Calculated properties

[HSE] ordered Hf₀.₅Zr₀.₅O₂ (Pc), Mg–Ti complex (MgHf–TiHf), polar orthorhombic phase, Hf and Zr in alternate (001) planes, charge -1, spin 1/2, about C1 symmetry, nucleus: O with 1 Mg at 2.10 Å, 1 Hf at 2.28 Å and 1 Zr at 2.29 Å, with the most spin (remark: this charge is never the stable one): isotropic ¹⁷O hyperfine coupling a = -47.6 MHz, axial ¹⁷O hyperfine coupling b (A∥ = a + 2b) = -128 MHz, quadrupole coupling eQVzz/h of ¹⁷O = -14.8 MHz, field-gradient asymmetry η = 0.03, net spin on the atom (in its Voronoi cell) = 0.872 electrons, net s spin on the atom (in its PAW sphere) = 0.012 electrons
[PBEsol on HSE06 geometries] HfO2 (Pca21), Sr on Hf's site next to Sr on Hf's site, charge 0, spin 1, about C1 symmetry, nucleus: O with 1 O at 2.07 Å and 4 Hf at 2.16 to 2.27 Å, 2.07 Å from the atom with the most spin (remark: the electron may be partly the host's own): isotropic ¹⁷O hyperfine coupling a = -28.7 MHz, axial ¹⁷O hyperfine coupling b (A∥ = a + 2b) = -26.4 MHz, quadrupole coupling eQVzz/h of ¹⁷O = -5.08 MHz, net spin on the atom (in its Voronoi cell) = 0.333 electrons
[DD-PBE0 on HSE06 geometries] α-quartz SiO₂ (P3₂21), Ge–Li complex (Ge_Si–Liᵢ), charge 0, spin 1/2, about C1 symmetry, nucleus: O with 1 Si at 1.61 Å, 1 Li at 1.87 Å and 1 Ge at 1.88 Å, 1.88 Å from the atom with the most spin (remark: this charge is never the stable one): isotropic ¹⁷O hyperfine coupling a = -21.7 MHz, axial ¹⁷O hyperfine coupling b (A∥ = a + 2b) = -1.83 MHz, quadrupole coupling eQVzz/h of ¹⁷O = -5.77 MHz, net spin on the atom (in its Voronoi cell) = 0.010 electrons
[HSE] monoclinic ZrO₂ (P2₁/c), Ti–vacancy complex (TiZr–VO), charge -1, spin 1/2, on the O site with 3 Zr at a mean 2.09 Å, about C1 symmetry, nucleus: O with 3 Zr at 2.11 to 2.22 Å and 1 Ti at 2.22 Å, 2.22 Å from the atom with the most spin: isotropic ¹⁷O hyperfine coupling a = -0.59 MHz, axial ¹⁷O hyperfine coupling b (A∥ = a + 2b) = -2.21 MHz, quadrupole coupling eQVzz/h of ¹⁷O = -0.63 MHz, field-gradient asymmetry η = 0.58, net spin on the atom (in its Voronoi cell) = 0.020 electrons, net p spin on the atom (in its PAW sphere) = 0.002 electrons
[r²SCAN on HSE06 geometries] InGaZnO₄ (P2/m), Sn–Zn complex (SnGa–ZnGa), Ga and Zn ordered in rows, charge +1, spin 1/2, about C1 symmetry, nucleus: O with 2 Ga at 1.90 to 2.15 Å and 2 Zn at 1.97 to 2.02 Å, 2.65 Å from the atom with the most spin (remark: in a test radical the isotropic part was over 25% off the all-electron value): isotropic ¹⁷O hyperfine coupling a = -7.70 MHz, axial ¹⁷O hyperfine coupling b (A∥ = a + 2b) = -8.79 MHz
[r²SCAN on HSE06 geometries] theta-Al₂O₃, Hf on the Al site (HfAl), charge 0, spin 1/2, on the Al site with 6 O at a mean 1.93 Å, about Cs symmetry, nucleus: O with 2 Al at 1.76 to 1.81 Å and 1 Hf at 2.04 Å, 2.04 Å from the atom with the most spin, mean of 2 alike (remark: in a test radical the isotropic part was over 25% off the all-electron value): isotropic ¹⁷O hyperfine coupling a = -35.8 MHz, axial ¹⁷O hyperfine coupling b (A∥ = a + 2b) = -8.30 MHz
[PBEsol on HSE06 geometries] cubic Y₂O₃ (Ia-3), Ge–N complex (GeY–NO), charge +3, spin 1/2, on the Y site with 6 O at a mean 2.28 Å, about C1 symmetry, nucleus: O with 1 Ge at 1.94 Å and 3 Y at 2.34 to 2.40 Å, 2.87 Å from the atom with the most spin: isotropic ¹⁷O hyperfine coupling a = -7.29 MHz, axial ¹⁷O hyperfine coupling b (A∥ = a + 2b) = -4.30 MHz, quadrupole coupling eQVzz/h of ¹⁷O = -4.37 MHz, net spin on the atom (in its Voronoi cell) = 0.027 electrons
[DD-PBE0 on HSE06 geometries] rutile TiO2 (P42/mnm), Os on Ti's site, charge -1, spin 1/2, about C2h symmetry, nucleus: O with 3 Ti at 1.92 to 2.03 Å, 4.09 Å from the atom with the most spin, mean of 4 alike: isotropic ¹⁷O hyperfine coupling a = -0.30 MHz, axial ¹⁷O hyperfine coupling b (A∥ = a + 2b) = -0.27 MHz, net spin on the atom (in its Voronoi cell) = 0.001 electrons